Simulation summary

formula	system	functional	shortest Ru–O(carboxyl) bond length [Å]	Ru–O(ligand carboxyl) bond length (max.) [Å]	minimum Ru–N(amine) bond distance [Å]	longest Ru–N(amine) bond length [Å]	d(Ru–OH2) [Å]
aqueous [Ru(C10H13N2O8)(H2O)]	octahedral, doublet, ligand bound by 2 amine N and 3 carboxyl O, protonated at carboxyl O; ligand, in any protonation state: ethylenediaminetetraacetate	B3LYP-D4/C-PCM with no outer waters	1.996	2.046	2.059	2.172	2.149